[r2SCAN+rVV10] HgAu2Se2 in C2/m: mass that the first step takes up as O2 = 3.5 %
[r2SCAN+rVV10] monoclinic LiCuGa2Se4 in Pc: mass that the first step takes up as O2 = 6.1 %
[r2SCAN+rVV10] orthorhombic TlIrSe3 in Cmcm: mass that the first step takes up as O2 = 3.8 %
[r2SCAN+rVV10] triclinic NaTe4 in P-1: mass that the first step takes up as O2 = 4.5 %